First-principles data

1. Nd₅Co₂O₁₂(310) slab [C2/m]: r²SCAN surface energy 0.9 J/m2
2. NiGeO3 [C2/c], (110) surface: r²SCAN+U+rVV10 surface energy 1.2 J/m2